Calculated properties

Compound  Space group  Case  Functional  Remark  Isotropic ¹³C hyperfine coupling a [MHz]  Axial ¹³C hyperfine coupling b (A∥ = a + 2b) [MHz]  Net spin on the atom (in its Voronoi cell) [electrons]
4H-carborundum  -  platinum substitutional on silicon (PtSi), 4H polytype, charge -2, spin 1, on the hexagonal site of Si, about C3v symmetry, nucleus: C with 3 Si at 1.80 to 1.81 Å and 1 Pt at 2.13 Å, 2.13 Å from the atom with the most spin  DD-PBE0 on HSE06 geometries  the ground state is unsure  -4.52  -0.49  0.045
C  Fd-3m  Ag on C's site, charge +2, spin 1/2, about C3v symmetry, nucleus: C with 4 C at 1.49 to 1.56 Å and 1 Ag at 2.53 Å, 1.49 Å from the atom with the most spin, mean of 3 alike  DD-PBE0 on HSE06 geometries  -  -18.8  1.72  0.005